First-principles data

1. ordered Sr0.5Ca1.5Zn in P4mm, neutral Vac_Ca (13-fold site), supercell size: 24 atoms: DFT (r2SCAN) mean outward shift of the defect site's first shell of neighbours -0.035 Å, largest shift of a host atom 2.011 Å
2. Hf2CSe in R3m: hybrid DFT (HSE06) theoretical band gap 0.0 eV